Simulation summary

r2SCAN meta-GGA run on CrMoTa4 (P4/mmm) finished: cell parameter a = 3.183 Å, unit-cell parameter c = 9.755 Å, mass per unit volume = 14.65 g/cm³, mean nearest-neighbour (NN) spacing = 2.724 Å, shortest interatomic distance = 2.697 Å
r2SCAN meta-GGA run on Ta2NiSi2 (C2/m) finished: cell parameter a = 9.484 Å, b-axis lattice constant = 3.685 Å, unit-cell parameter c = 9.071 Å, mass per unit volume = 11.31 g/cm³, mean nearest-neighbour (NN) spacing = 2.375 Å, angle between the a and c axes of the conventional cell = 118.0 deg
r2SCAN meta-GGA run on Sc2SiTe (R-3m), P dopant on a Si site (PSi), 1 in 7 finished: cell parameter a = 3.985 Å, unit-cell parameter c = 20.07 Å, average bond length at the dopant site (6 nearest neighbors) = 2.697 Å, change in average atomic volume = -0.770 %
r2SCAN+D3(BJ) run on ScSe5 (Cmcm), Bi dopant on a Se site (BiSe) (3-fold site), 1 in 30 finished: cell parameter a = 3.728 Å, b-axis lattice constant = 13.97 Å, unit-cell parameter c = 12.42 Å, average distance from the dopant site to its nearest neighbor = 2.676 Å, change in average atomic volume = 5.045 %
r2SCAN meta-GGA run on C4Nb3Ta3W2 (P3m1), Pb dopant on a Ta site (PbTa) (site 2 of 3), 1 in 12 finished: cell parameter a = 3.105 Å, unit-cell parameter c = 19.69 Å, average bond length at the dopant site (3 nearest neighbors) = 2.616 Å, change in average atomic volume = 1.116 %
DFT (PBEsol) run on Ge2O8TaY (I-4m2) finished: cell parameter a = 6.762 Å, unit-cell parameter c = 6.213 Å
r2SCAN meta-GGA run on AlSc2Zn (P4/mmm) finished: cell parameter a = 3.336 Å, unit-cell parameter c = 6.795 Å
r2SCAN meta-GGA run on Cd2HgMg3Te6 (Cm) finished: cell parameter a = 17.05 Å, b-axis lattice constant = 4.611 Å, unit-cell parameter c = 10.96 Å
r2SCAN meta-GGA run on SrLa2SnO6 (P21/c), Nb substituting for Sn, 1 in 4 finished: cell parameter a = 9.173 Å, b-axis lattice constant = 5.651 Å, unit-cell parameter c = 6.043 Å, average bond length at the dopant site (6 nearest neighbors) = 2.099 Å, change in average atomic volume = -0.070 %
r2SCAN meta-GGA run on Cu3Ga2Y (P63/mmc) finished: cell parameter a = 4.103 Å, unit-cell parameter c = 13.19 Å
r2SCAN meta-GGA run on Ga2Sn3Sr3 (P21/m), Ge dopant on a Sn site (GeSn) (9-fold site), 1 in 12 finished: cell parameter a = 4.706 Å, b-axis lattice constant = 16.00 Å, unit-cell parameter c = 6.566 Å, average bond length at the dopant site (2 nearest neighbors) = 2.698 Å, change in average atomic volume = -1.090 %
HSE06 hybrid DFT run on CrGe2LiO6 (C2/c) finished: cell parameter a = 10.13 Å, b-axis lattice constant = 8.609 Å, unit-cell parameter c = 5.498 Å, mass per unit volume = 4.465 g/cm³, mean nearest-neighbour (NN) spacing = 1.787 Å, angle between the a and c axes of the conventional cell = 111.3 deg
r2SCAN meta-GGA run on Rh3W (P63/mmc), Ru dopant on a Rh site (RuRh), 1 in 18 finished: cell parameter a = 5.462 Å, unit-cell parameter c = 4.343 Å, average bond length at the dopant site (12 nearest neighbors) = 2.700 Å, change in average atomic volume = -0.048 %
r2SCAN meta-GGA run on C2Ge5Si9 (Pm), In dopant on a Si site (InSi) (site 4 of 9), 1 in 18 finished: cell parameter a = 6.460 Å, b-axis lattice constant = 3.721 Å, unit-cell parameter c = 12.47 Å, average bond length at the dopant site (4 nearest neighbors) = 2.527 Å, change in average atomic volume = 1.707 %
r2SCAN meta-GGA run on Au2RhSc (I-4m2) finished: cell parameter a = 4.078 Å, unit-cell parameter c = 8.049 Å, mass per unit volume = 13.44 g/cm³, mean nearest-neighbour (NN) spacing = 2.865 Å, shortest interatomic distance = 2.865 Å
HSE06 hybrid DFT run on Mg2STe (R3m) finished: cell parameter a = 4.271 Å, unit-cell parameter c = 21.14 Å, mass per unit volume = 3.107 g/cm³, mean nearest-neighbour (NN) spacing = 2.542 Å, shortest interatomic distance = 2.447 Å
r2SCAN meta-GGA run on NbFeNi2 (I4/mmm) finished: cell parameter a = 3.652 Å, unit-cell parameter c = 7.461 Å
DFT (PBEsol) run on BaO3Sn (Imma), Al dopant on a Sn site (AlSn), 1 in 6 finished: cell parameter a = 5.778 Å, b-axis lattice constant = 8.194 Å, unit-cell parameter c = 5.773 Å, average bond length at the dopant site (6 nearest neighbors) = 1.967 Å, change in average atomic volume = -2.453 %
r2SCAN meta-GGA run on Al2CuIr (Cmme), Pb dopant on an Ir site (PbIr), 25% Pb finished: cell parameter a = 5.460 Å, b-axis lattice constant = 7.731 Å, unit-cell parameter c = 5.450 Å, average bond length at the dopant site (14 nearest neighbors) = 2.935 Å, change in average atomic volume = 8.198 %
r2SCAN meta-GGA run on AlNi4Si3Y2 (C222), Bi dopant on a Si site (BiSi) (4-fold site), 1 in 9 finished: cell parameter a = 5.635 Å, b-axis lattice constant = 5.653 Å, unit-cell parameter c = 9.711 Å, average bond length at the dopant site (4 nearest neighbors) = 2.571 Å, change in average atomic volume = 3.234 %
r2SCAN meta-GGA run on AgCu3P4Sr2 (C222), Au dopant on a Cu site (AuCu) (5-fold site), 1 in 9 finished: cell parameter a = 5.994 Å, b-axis lattice constant = 6.020 Å, unit-cell parameter c = 9.949 Å, average bond length at the dopant site (5 nearest neighbors) = 2.557 Å, change in average atomic volume = 1.773 %
r2SCAN meta-GGA run on CaMgLaAg (P4mm), Cd substituting for Mg, 1 in 8 finished: cell parameter a = 3.812 Å, unit-cell parameter c = 7.873 Å, average bond length at the dopant site (14 nearest neighbors) = 3.604 Å, change in average atomic volume = -0.574 %
r2SCAN meta-GGA run on O6V2W (P42/mnm), As dopant on a vanadium site (As_{V}), 1 in 8 finished: cell parameter a = 4.647 Å, unit-cell parameter c = 8.966 Å, average bond length at the dopant site (6 nearest neighbors) = 2.122 Å, change in average atomic volume = 2.259 %
r2SCAN meta-GGA run on Al2Ga2P3Sb (Pm) finished: cell parameter a = 5.625 Å, b-axis lattice constant = 3.978 Å, unit-cell parameter c = 7.967 Å
r2SCAN meta-GGA run on Al4AsGa4N7 (Cm) finished: cell parameter a = 21.95 Å, b-axis lattice constant = 3.243 Å, unit-cell parameter c = 5.641 Å
r2SCAN meta-GGA run on AgS2 (Pa-3) finished: cell parameter a = 6.196 Å
r2SCAN meta-GGA run on YPdAl5 (P4/mmm), Zn substituting for Pd, 1 in 4 finished: cell parameter a = 4.307 Å, unit-cell parameter c = 6.892 Å, average bond length at the dopant site (8 nearest neighbors) = 2.573 Å, change in average atomic volume = 0.335 %
r2SCAN meta-GGA run on As2C2HfTi3 (P3m1), Ta dopant on a Ti site (TaTi) (site 1 of 3), 1 in 12 finished: cell parameter a = 3.287 Å, unit-cell parameter c = 11.96 Å, average bond length at the dopant site (3 nearest neighbors) = 2.200 Å, change in average atomic volume = 0.355 %
r2SCAN meta-GGA run on TaCo2In (Fm-3m), Sn substituting for In, 12.5% Sn finished: cell parameter a = 6.130 Å, average bond length at the dopant site (8 nearest neighbors) = 2.638 Å, change in average atomic volume = 0.115 %
r2SCAN meta-GGA run on MgO2Zn (P63mc) finished: cell parameter a = 3.236 Å, unit-cell parameter c = 10.42 Å
HSE06 hybrid DFT run on LuO3Y (Cm) finished: cell parameter a = 13.83 Å, b-axis lattice constant = 3.445 Å, unit-cell parameter c = 8.503 Å
r2SCAN meta-GGA run on Mo4Rh5W (P4/mmm), Hf dopant on a Mo site (HfMo) (site 2 of 2), 12.5% Hf finished: cell parameter a = 2.749 Å, unit-cell parameter c = 19.50 Å, average bond length at the dopant site (12 nearest neighbors) = 2.796 Å, change in average atomic volume = 1.500 %